Relaxed structures from a DFT study of a Si vacancy near the interface of Al2O3 on Si(001)

They can include metastable forms and reference structures, such as a clean host or a free molecule. Learned potentials proposed many of the starting structures, and made any amorphous part.

A periodic cell (Al108H8O186Si207, charge +1, net moment 1 μB), relaxed in HSE06:
509
Lattice="10.8885 10.8885 0 -10.8885 10.8885 0 0.0498 0.3116 31.9149" pbc="T T T"
O 1.43 4.231 0.086
O -6.923 7.063 0.128
O 3.949 7.099 0.074
O -1.189 12.678 0.105
O 1.073 15.041 0.407
Si -2.521 2.6 0.55
Si 0.225 5.292 0.539
Si -5.831 5.907 0.54
Si 5.057 5.961 0.49
Si -4.911 10.357 0.487
Si 5.991 10.454 0.493
Si 7.745 8.818 0.601
Si -2.608 13.485 0.645
Si -0.189 0.482 0.68
Si 2.559 3.188 0.705
Si -7.913 8.219 0.729
Si 2.989 8.262 0.722
Si -3.166 8.726 0.656
Si -0.26 11.401 0.723
Si -0.07 16.193 0.773
Si 2.366 14.098 0.85
Si 6.775 7.042 1.736
Si -4.119 6.95 1.849
Si 1.369 6.953 1.823
Si -4.069 12.142 1.844
Si 6.857 12.253 1.837
Si -1.333 4.175 1.889
Si -1.415 9.697 1.883
Si 9.472 9.752 1.881
Si 1.315 17.831 1.855
Si 1.434 1.562 1.976
Si 4.124 4.35 1.956
Si -6.607 9.627 2.001
Si 4.304 9.669 1.987
Si 4.04 15.233 1.991
Si 1.352 12.412 2.077
Si -1.739 15.095 2.297
Si -5.333 13.721 3.102
Si -2.702 5.588 3.176
Si 0.025 8.312 3.179
Si -8.018 11.057 3.223
Si 5.483 13.736 3.152
Si 0.04 19.273 3.158
Si 0.014 2.874 3.329
Si 2.731 5.656 3.301
Si 2.834 11.017 3.265
Si 2.677 16.553 3.348
Si -5.357 8.251 3.388
Si 5.574 8.269 3.351
Si -2.69 11.002 3.368
Si 8.202 11.069 3.353
Si -0.091 13.747 3.408
Si -3.694 15.029 4.261
Si -4.048 4.213 4.545
Si 1.406 4.254 4.639
Si 4.178 6.925 4.644
Si -1.333 6.952 4.562
Si 1.453 9.614 4.565
Si -9.436 9.711 4.584
Si -6.692 12.445 4.591
Si 4.152 12.417 4.603
Si -1.317 1.526 4.689
Si -6.79 6.952 4.692
Si -4.007 9.618 4.717
Si 6.883 9.669 4.686
Si -1.297 12.297 4.746
Si 1.378 15.108 4.66
Si -1.107 18.058 4.79
Si -5.18 16.412 5.762
Si 2.812 2.887 5.95
Si 0.094 0.162 5.967
Si -2.696 2.903 5.985
Si -5.395 5.554 5.962
Si 0.039 5.615 5.967
Si -8.125 8.346 5.997
Si -2.634 8.268 6.024
Si 2.807 8.288 5.978
Si 8.218 8.33 6.047
Si 0.123 10.943 5.994
Si -5.383 11.047 5.984
Si 5.496 11.052 5.994
Si -2.651 13.74 5.962
Si 2.777 13.746 5.982
Si 0.06 16.461 6.029
Si -6.618 15.121 7.213
Si 1.453 1.522 7.33
Si -1.313 4.251 7.334
Si -4.031 6.911 7.34
Si 1.437 6.945 7.332
Si 4.135 9.671 7.338
Si -4.02 12.401 7.344
Si 1.433 12.361 7.341
Si 4.143 15.102 7.33
Si -4.011 17.777 7.316
Si -1.256 9.63 7.355
Si -6.754 9.695 7.351
Si 6.861 12.41 7.352
Si -1.326 15.105 7.358
Si 1.431 17.878 7.373
Si -1.229 20.586 7.353
Si 2.87 5.574 8.614
Si 0.06 2.871 8.676
Si -2.66 5.586 8.717
Si -5.384 8.306 8.685
Si 0.093 8.298 8.718
Si 5.511 8.287 8.666
Si -8.115 11.035 8.711
Si -2.621 11.027 8.678
Si 2.782 11.013 8.716
Si 8.249 11.043 8.691
Si 0.059 13.732 8.692
Si -5.379 13.772 8.678
Si 5.492 13.766 8.706
Si -2.655 16.471 8.721
Si 2.803 16.467 8.694
Si 0.07 19.216 8.73
Si 1.471 4.228 9.985
Si 4.167 6.929 10.047
Si 6.896 9.649 10.022
Si -3.992 9.665 10.028
Si -6.739 12.405 10.025
Si 4.144 12.386 10.039
Si 1.424 15.107 10.031
Si -1.283 1.509 10.078
Si -4.02 4.223 10.064
Si -6.73 6.943 10.066
Si -1.292 6.967 10.052
Si -9.467 9.682 10.099
Si 1.42 9.663 10.093
Si -1.296 12.383 10.086
Si -4.02 15.109 10.063
Si -1.302 17.862 10.059
Si 0.099 5.601 11.342
Si -2.687 2.854 11.432
Si -5.331 5.606 11.438
Si -8.103 8.292 11.421
Si -2.648 8.317 11.432
Si 2.793 8.281 11.41
Si 5.551 11.05 11.355
Si -5.338 11.064 11.352
Si -8.116 13.735 11.378
Si -2.687 13.741 11.435
Si 2.769 13.727 11.388
Si -5.33 16.494 11.435
Si 0.071 16.494 11.369
Si -2.655 19.205 11.441
Si -10.838 11.03 11.475
Si 0.055 11.019 11.473
Si -1.305 4.284 12.681
Si -6.676 9.687 12.663
Si 4.212 9.675 12.663
Si -6.704 15.064 12.687
Si 4.182 15.063 12.689
Si -1.326 15.174 12.7
Si 1.411 6.925 12.77
Si -3.961 6.962 12.843
Si -1.344 9.679 12.846
Si 9.543 9.682 12.847
Si -9.459 12.408 12.804
Si -4.037 12.37 12.828
Si 1.425 12.401 12.809
Si 6.856 12.365 12.823
Si -3.965 17.846 12.85
Si 1.405 17.818 12.779
Si 2.846 5.513 14.006
Si 2.845 16.402 14.008
Si -0.027 2.937 14.052
Si -5.338 8.418 14.097
Si 5.548 8.415 14.102
Si -8.004 10.99 14.052
Si 2.886 10.985 14.05
Si -0.03 13.825 14.054
Si -2.574 5.566 14.203
Si 0.015 8.269 14.151
Si 5.475 13.749 14.157
Si -5.417 13.752 14.162
Si -2.587 16.455 14.22
Si 0.01 19.16 14.159
Si -2.718 11.034 14.268
Si 8.171 11.034 14.27
Si -6.711 6.962 15.257
Si 4.175 6.961 15.26
Si -9.421 9.664 15.347
Si 1.467 9.662 15.346
Si 1.46 4.186 15.355
Si 1.457 15.074 15.357
Si -1.372 1.652 15.513
Si -4.017 4.193 15.508
Si -6.771 12.367 15.549
Si 4.118 12.365 15.545
Si -1.375 12.541 15.515
Si -4.029 15.082 15.521
Si -1.267 6.94 15.668
Si -4.102 9.687 15.706
Si 6.787 9.686 15.707
Si -1.271 17.83 15.676
Si -10.402 11.483 16.389
Si 0.484 11.482 16.387
Si -5.158 5.896 16.63
Si 5.72 5.897 16.64
Si 2.692 8.128 16.609
Si -8.719 13.171 16.559
Si 2.169 13.169 16.558
Si 2.693 19.016 16.609
Si 0.535 5.801 16.751
Si 0.533 16.689 16.756
Si -2.893 8.106 17.015
Si -2.918 13.613 17.041
Si 7.973 13.614 17.038
Si -2.897 18.993 17.021
O 1.585 7.014 17.135
Si -5.278 11.325 17.085
Si 5.612 11.326 17.082
O 1.587 17.901 17.134
O -4.012 6.913 17.266
O -4.018 17.802 17.271
O -3.907 12.272 17.5
O 6.981 12.274 17.496
H 4.95 5.334 17.765
O -7.294 8.711 17.797
O 3.596 8.711 17.797
H -10.716 11.187 17.815
H 0.173 11.186 17.814
H 4.965 16.21 17.753
O 2.181 2.356 18.22
O 0.444 5.045 18.201
O 2.18 13.243 18.218
O 0.442 15.935 18.206
O -2.353 8.758 18.382
O 8.53 8.756 18.389
O -2.595 3.346 18.467
O -2.596 14.236 18.469
O -5.684 11.273 18.716
O 5.207 11.273 18.713
Al 1.061 3.627 19.247
Al 1.065 14.515 19.248
O -9.402 10.033 19.293
O 1.488 10.033 19.29
Al -9.276 11.741 19.283
Al 1.613 11.741 19.283
Al -3.857 11.78 19.405
Al 7.032 11.78 19.402
Al -7.158 8.264 19.456
Al 3.729 8.264 19.456
O 2.495 4.666 19.611
O -5.46 7.606 19.617
O 5.427 7.606 19.62
O -2.101 11.499 19.603
O 8.787 11.495 19.601
O 2.498 15.556 19.607
O 0.346 2.05 19.681
O 0.348 12.939 19.685
Al 1.157 6.045 19.757
O -5.485 15.591 19.833
O 5.399 15.592 19.831
Al 1.16 16.932 19.761
O -2.974 5.608 19.863
Al -2.239 9.634 19.925
Al 8.647 9.634 19.929
O -2.974 16.499 19.864
O 2.242 7.474 19.997
O 2.244 18.363 19.999
Al -3.246 3.772 20.143
Al -4.635 6.147 20.058
O -0.2 7.202 20.098
Al -3.247 14.663 20.143
Al -4.635 17.037 20.061
O -0.199 18.088 20.102
O -3.976 10.164 20.296
O 6.91 10.167 20.302
O -4.303 13.188 20.309
O 6.585 13.186 20.308
Al 0.853 8.78 20.358
Al -6.44 11.106 20.402
Al 4.449 11.106 20.399
Al 0.854 19.667 20.36
O -7.985 11.947 20.494
O 2.904 11.946 20.494
Al -1.053 1.597 20.627
Al 3.899 4.426 20.59
O 0.267 4.674 20.569
Al -1.054 12.488 20.63
Al 3.898 15.314 20.592
O 0.28 15.558 20.58
Al -1.771 6.628 20.704
O -6.598 9.412 20.68
O 4.289 9.412 20.68
Al -1.774 17.522 20.705
O -0.723 9.623 20.811
O -0.724 20.506 20.813
Al -4.862 8.725 20.959
Al 6.024 8.726 20.962
O -2.815 8.104 21.079
O -2.817 18.996 21.084
O -1.82 3.124 21.159
O -1.818 14.019 21.159
O -6.753 13.919 21.638
O 4.137 13.917 21.634
O -4.775 6.6 21.802
O 6.116 6.602 21.805
O -5.649 11.62 21.911
O 5.232 11.622 21.912
O -0.277 0.922 22.041
O 3.411 5.493 22.02
O -0.279 11.814 22.046
O 3.407 16.375 22.028
Al -0.451 4.434 22.143
O 1.371 9.195 22.117
Al -8.078 12.792 22.052
Al 2.822 12.781 22.058
Al -5.032 13.387 22.062
Al 5.855 13.389 22.06
O -3.954 14.941 22.059
O 6.933 14.939 22.054
Al -0.459 15.332 22.144
O 1.371 20.082 22.121
O -1.803 5.687 22.231
O -1.807 16.583 22.232
O 1.531 3.116 22.38
O 1.546 13.995 22.401
Al -0.249 10.028 22.521
Al -0.247 20.916 22.521
O -4.672 9.138 22.727
O 6.212 9.138 22.73
Al 4.659 6.464 22.764
Al 4.658 17.351 22.762
Al -2.687 8.442 22.883
Al 8.2 8.441 22.889
Al -4.22 10.931 22.908
Al 6.661 10.931 22.909
O -3.521 12.558 22.91
O 7.357 12.56 22.916
Al -2.562 3.118 22.967
Al 2.173 4.642 22.984
Al -2.561 14.008 22.968
Al 2.168 15.531 22.996
Al -3.665 5.571 23.098
O 0.719 5.601 23.055
Al -3.665 16.462 23.104
O 0.714 16.491 23.061
O -0.899 8.298 23.181
O -0.9 19.189 23.192
O -6.908 7.962 23.26
O 3.98 7.965 23.26
O -2.54 10.213 23.255
O 8.339 10.213 23.259
O -8.723 11.774 23.318
O 2.17 11.76 23.319
O -0.817 3.163 23.434
Al -8.466 8.756 23.417
Al 2.419 8.755 23.414
O -0.814 14.058 23.432
Al 0.428 1.801 23.502
Al 0.436 12.699 23.496
Al 0.012 6.988 23.945
O -3.236 7.148 23.956
O -5.594 13.619 23.971
O 5.274 13.626 23.972
O -5.401 16.455 23.999
O 5.487 16.455 23.998
Al 0.011 17.877 23.956
O -3.234 18.037 23.965
O -0.138 10.807 24.25
O -0.145 21.705 24.244
O -2.926 4.351 24.305
Al -5.913 9.178 24.27
Al 4.973 9.175 24.274
O -2.922 15.241 24.311
O 2.985 4.145 24.449
O -5.159 10.824 24.491
O 5.715 10.826 24.489
O 2.966 15.062 24.484
O 1.459 7.832 24.581
O 1.461 18.722 24.588
O 3.184 9.74 24.733
O -7.691 9.757 24.71
Al -6.136 15.088 24.711
Al 4.745 15.097 24.717
Al -1.756 10.477 24.84
Al 9.131 10.474 24.839
Al -8.743 11.323 25.072
Al 2.128 11.317 25.075
Al -5.807 12.308 25.086
Al 5.07 12.311 25.083
O 1.046 2.047 25.288
O 1.038 12.938 25.284
O -0.624 6.156 25.362
O -0.615 17.035 25.376
Al -2.013 5.07 25.588
Al -3.496 7.681 25.641
O -5.186 8.29 25.642
O 5.709 8.297 25.644
Al -2.013 15.958 25.598
Al 7.398 7.686 25.652
O -2.34 9.042 25.699
O 8.561 9.041 25.708
O 3.437 12.446 25.665
O -7.44 12.451 25.673
Al 2.332 3.133 25.844
Al 2.331 14.004 25.852
Al 2.002 8.449 26.198
O -2.352 11.483 26.194
O 8.54 11.479 26.194
Al 1.984 19.322 26.211
O -3.159 6.106 26.442
O -9.45 10.22 26.439
O 1.441 10.234 26.46
O -6.383 15.229 26.487
O 4.51 15.239 26.494
O -3.147 17.002 26.454
O 1.849 4.881 26.618
O -5.018 12.894 26.571
O 5.863 12.892 26.568
O 1.831 15.758 26.704
O -1.021 4.231 26.81
O 3.469 7.437 26.75
O -1.032 15.129 26.842
O 3.456 18.322 26.755
Al 0.276 5.76 26.924
Al 0.247 16.65 26.966
Al 3.411 5.705 27.054
Al 3.424 16.595 27.074
O 0.802 7.533 27.196
Al -3.541 12.252 27.196
Al 7.348 12.255 27.183
O 0.777 18.419 27.21
Al -5.697 8.113 27.415
Al 5.187 8.119 27.414
Al -2.667 9.758 27.353
Al 8.225 9.761 27.361
O -3.649 8.291 27.672
O 7.242 8.296 27.673
Al -10.48 10.868 27.738
Al -6.154 13.749 27.688
O -8.124 13.753 27.709
O 2.778 13.751 27.699
Al 4.74 13.756 27.691
Al 0.403 10.884 27.755
O -0.958 9.743 27.944
Al -1.222 2.988 27.989
Al -1.25 13.887 28.022
O -0.953 20.625 27.966
O 5.652 6.544 28.245
Al -3.27 6.596 28.165
O -3.845 10.878 28.225
O 7.05 10.89 28.229
O -2.949 13.523 28.214
O 7.959 13.539 28.17
Al -3.281 17.486 28.178
O -0.268 1.533 28.322
O -5.238 6.541 28.258
O -0.277 12.442 28.333
O -6.214 9.416 28.38
O 4.685 9.427 28.383
O -1.456 6.91 28.544
Al -0.252 8.158 28.486
Al -0.267 19.037 28.513
O -1.485 17.81 28.617
O 0.5 5.242 28.685
Al 1.885 15.126 28.715
Al 1.903 4.205 28.765
O 3.322 5.276 28.824
O -6.456 12.235 28.792
O 4.433 12.251 28.801
O 0.468 16.165 28.752
O 3.327 16.167 28.842
O -9.1 10.946 28.942
Al -8.185 12.434 28.945
O 1.771 10.992 28.975
Al 2.706 12.463 28.956
O -5.29 14.658 28.975
O 5.615 14.669 28.965
Al -5.442 10.739 29.119
Al 5.449 10.756 29.123
O -2.925 5.235 29.29
O -2.949 16.109 29.289
Al 4.999 5.4 29.395
Al 5.004 16.287 29.419
Al 7.301 14.533 29.53
Al -1.075 5.423 29.62
Al -3.612 14.527 29.574
O -0.998 3.518 29.677
O -1.024 14.409 29.711
Al -1.119 16.313 29.694
O 1.647 2.726 29.846
O 1.642 13.667 29.828
O 0.515 8.659 29.897
O 0.531 19.487 29.923
Al -0.022 2.1 30.156
Al -0.009 13.027 30.164
Al -9.507 9.957 30.387
Al 1.342 10.011 30.416
O -5.197 10.876 30.842
O 5.69 10.922 30.845
O -10.488 11.358 31.037
O -5.39 16.482 31.01
O 5.499 16.453 31.044
H 8.249 8.797 31.136
O 0.343 11.426 31.066
O -0.597 6.007 31.178
H -2.685 8.651 31.197
O -3.376 14.126 31.227
O 7.537 14.07 31.16
O -0.825 16.803 31.344
O -8.325 9.606 31.545
H -7.502 13.746 31.528
O 2.527 9.668 31.573
H 3.116 13.875 31.574
O -1.099 2.016 31.897
